Calculated properties

Crystal	Space group	System	expt.	Functional	Remark	E_f [eV atom⁻¹]
HfZrS4	C2/m, #12	-	-	MACE-MPA-0+D3(BJ) (machine-learned potential)	-	-1.67
W2MoSi6	C2/m	-	-	PET-MAD-S 1.6 (machine-learned potential)	-	-0.36
B2AsSb	R3m, #160	-	-	PBE+D4	-	0.25
Pd4SeS7	R3, #146	-	-	GGA-PBEsol	doubtful: it includes the strain energy of another functional's geometry	-0.34
Ti4Al3Si4Ge	C2, #5	-	-	PET-OMat-S (machine-learned potential)	-	-0.42
InTe	I4/mcm	-	formation enthalpy = -17.2 kcal/mol (298 K)	GGA-PBE	-	-0.29
PtNiGeSi	Pmn21, #31	-	-	AM05	doubtful: it includes the strain energy of another functional's geometry	-0.56
SrSiN2	P21/c, #14	-	-	GGA-PBE	doubtful: it includes the strain energy of another functional's geometry	-1.18
In2GaAl2P5	R3m	-	-	GGA-PBE	doubtful: it includes the strain energy of another functional's geometry	-0.39
In2AlGaP3As	Cm, #8	-	-	r²SCAN+D3(BJ)	doubtful: it includes the strain energy of another functional's geometry	-0.46
Ti7CrCN3	C2	-	-	GGA-PBE	doubtful: it includes the strain energy of another functional's geometry	-1.01
Li6VBr8	Fm-3m, #225	-	-	GGA-PBEsol	doubtful: it includes the strain energy of another functional's geometry	-1.53
GeSb2SeTe3	R3m, #160	isolated sheet, 1-layer	-	DFT-LDA	-	-0.09
YInN2	P4/mmm, #123	-	-	GGA-PBEsol	-	-0.83
In2Al3As5	Imm2, #44	-	-	r2SCAN meta-GGA	doubtful: it includes the strain energy of another functional's geometry	-0.52
CuAlSSe	Cc	-	-	PW91	doubtful: it includes the strain energy of another functional's geometry	-0.75
CaMoO4	I41/a, #88	-	formation enthalpy = -1541.4 kJ/mol (single crystal, 298 K)	r2SCAN meta-GGA	doubtful: it includes the strain energy of another functional's geometry	-2.79
WTe2	Pmn21, #31	-	formation enthalpy = -38 kJ/mol (single crystal, 298.15 K, fluorine combustion calorimetry)	PBE+D3(BJ)	-	-0.08
WC-type MoN	-	-	MoN (phase not stated): formation enthalpy = -70 kJ/mol	PET-OMat-S (machine-learned potential)	-	-0.40
β-quartz GeO2	-	-	GeO2 (hexagonal, P3121): formation enthalpy = -551 kJ/mol (298 K)	GGA-PBE	doubtful: it includes the strain energy of another functional's geometry	-1.30
TiNbRh5Cu2Al5	P4mm, #99	-	-	GGA-PBEsol	-	-0.73
Cd6ZnTe7	Cm, #8	-	-	DFT-LDA	doubtful: it includes the strain energy of another functional's geometry	-0.33
CuAu	C2/m	-	CuAu (CuAu I, P4/mmm): formation enthalpy = -17.9 kJ/mol (298 K)	GGA-PBE	-	-0.02
m-Li2ZrO3	-	-	formation enthalpy = -3.0355 eV/atom (298 K)	GGA-PBE	-	-2.77
AlInGa6Sb6As2	Imm2, #44	-	-	GGA-PBE	-	-0.16
CdHg2Te3	Imm2, #44	-	-	GGA-PBE	doubtful: it includes the strain energy of another functional's geometry	-0.24
Au5CuSn6	R-3, #148	-	-	SevenNet-l3i5 (machine-learned potential)	-	-0.16
NbAsO5	P4/nmm	-	-	DFT-LDA	-	-2.21
HfZrSn2S8	C222, #21	-	-	GGA-PBE	-	-0.83
In2Ga2SSe3	Cm, #8	isolated sheet, 1-layer	-	PET-OMAD-S+D3(BJ) (machine-learned potential)	-	-0.41
In2Ga2AlP5	Cm, #8	-	-	GGA-PBEsol	-	-0.34
Al4Sb2AsP	P-42m, #111	-	-	PET-OMat-S (machine-learned potential)	-	-0.30